First-principles data

formula  case  method  remark  result
amorphous HfO2 with 6.7×10¹⁴ OH/cm²  reaction [C7H7N]H* + Hf(NMe2)4 → [C7H7N]Hf(NMe2)3* + HNMe2 (Hf(NMe2)4 = tetrakis(dimethylamido)hafnium) at a full inhibitor layer of p-toluidine (bound by toluidine + OH* → C7H8N* + H2O; 4.2 per nm²), 1.19 nm² supercell, gas pressure 10 Pa  transition-state theory on rev-vdW-DF2//r²SCAN+rVV10  not checked against measurements; from a constrained structure, not a true saddle; one patch of a glass that a learned potential made; the final products' energy is unknown; with estimated vibrations  base-10 logarithm of the per-site net rate in s⁻¹ at 150 °C, assuming no competing reactions -59.1; base-10 logarithm of the per-site net rate in s⁻¹ at 250 °C, assuming no competing reactions -49.3; base-10 logarithm of the per-site net rate in s⁻¹ at 350 °C, assuming no competing reactions -42.6
(3 OH + 1 H2O) per 4 top Ga atoms on GaN(0001)  reaction O-H* + Ru(tmm)(CO)3 → O-Ru(CO)3(tmm·H)* (Ru(tmm)(CO)3 = tricarbonyl(trimethylenemethane)ruthenium), 1.05 nm² supercell  rev-vdW-DF2//r²SCAN+rVV10  not checked against measurements; includes a surface proton's move; other bonds change too; the polar slab has an unscreened field; the slab has a lower form  reaction energy from the separated reactants to the adsorbed products, with the surface annealed 0.25 eV
clean Ru(0001) surface  reaction C3H4F3S* → C3H3F3 + SH* at a full inhibitor layer of CF3C2H4SH (bound by CF3C2H4SH → C3H4SF3* + ½ H2; 5.7 per nm²), 1.57 nm² supercell  RPBE//r²SCAN+rVV10  r2SCAN+rVV10 missed its lab check on layers' densities and losses  activation energy Ea 2.16 eV; energy of reaction to the adsorbed products 0.64 eV; ΔE_rxn (separated products) 0.15 eV; energy required to desorb the gaseous product -0.49 eV
bare TiN(100)  (1,3-cyclohexadiene)(p-cymene)ruthenium adsorbed on a full inhibitor layer of aniline (bound by aniline → C6H6N* + ½ H2; 4.5 per nm²), 1.78 nm² cell  r²SCAN+rVV10  -  minimum interatomic distance between C of the adsorbed molecule and H of the inhibitor layer 2.47 Å; height of the precursor Ru atom above the topmost heavy atom of the undisturbed layer 3.8 Å; net charge of the adsorbed molecule by Bader charge analysis 0.00 e
clean Cu(111) surface  reaction Co(CO)3(NO) → Co(CO)3* + NO* at a full inhibitor layer of aniline (bound by aniline → C6H6N* + ½ H2; 5.4 per nm²), less one molecule per cell,, 1.48 nm² supercell  rev-vdW-DF2//r²SCAN+rVV10  not checked against measurements; from a constrained structure, not a true saddle; the top may be a constrained point on the way into the layer  TS energy relative to separated reactants 1.03 eV; shift of the transition-state energy by the inhibitor, inhibited less uninhibited surface, each at its best site 1.22 eV
hydroxylated monoclinic ZrO2(-111), with 4.5 bridging OH per nm², carrying the product of O-H* + Ru(dmpd)2 → O-Ru(dmpd)* + Hdmpd  reaction Ru(dmpd)* + H2 → RuH(dmpd)* + H* (with that H on an atom that held the fragment), 1.33 nm² supercell, gas pressure 10 Pa  transition-state theory on optB88-vdW//r²SCAN+rVV10  not checked against measurements; includes a rearrangement of the surface; the precursor's own reaction is doubtful; the product can fall back, so it assumes a further step that takes 1 s  base-10 logarithm of the per-site net rate in s⁻¹ at 150 °C, assuming no competing reactions -10.0; base-10 logarithm of the per-site net rate in s⁻¹ at 250 °C, assuming no competing reactions -10.1; base-10 logarithm of the per-site net rate in s⁻¹ at 350 °C, assuming no competing reactions -10.2; base-10 logarithm of the per-site net rate in s⁻¹ at 450 °C, assuming no competing reactions -10.2
amorphous MoO3 slab with a surface OH density of 4.1 per nm², modeling the native oxide on molybdenum  reaction O-H* + Ru(EtCp)2 → O-Ru(EtCp)* + EtCpH (Ru(EtCp)2 = bis(ethylcyclopentadienyl)ruthenium) at a full inhibitor layer of 3-hexyne (bound by hexyne + H* → C6H11*; 2.7 per nm²), less one molecule per cell,, 1.46 nm² supercell  optB88-vdW//r²SCAN+rVV10  not checked against measurements; one patch of a glass that a learned potential made  final-state energy with products adsorbed, relative to reactants at infinite separation -0.53 eV
hydroxylated hexagonal La2O3(0001) slab with a surface OH concentration of 10.0 nm⁻²  reaction [C4H9S]* + Hf(NMe2)4 → NMe2* + [C4H9S]Hf(NMe2)3 (Hf(NMe2)4 = tetrakis(dimethylamido)hafnium) at a full inhibitor layer of butanethiol (bound by BuSH + OH* → C4H9S* + H2O; 5.8 per nm²), less one molecule per cell,, 1.20 nm² supercell  ωB97M-V//r²SCAN+rVV10  not checked against measurements; from a constrained structure, not a true saddle; other bonds change too; the slab has a lower form; the surface has many forms, and lower ones may exist  TS energy relative to separated reactants 3.15 eV; energy barrier with respect to the adsorbed state 4.04 eV